formula  space group  theory  calculated Kane energy at the minimum direct band gap [eV]
trigonal Cu₆Ge₂HI₆Br  P3m1  r²SCAN  3.78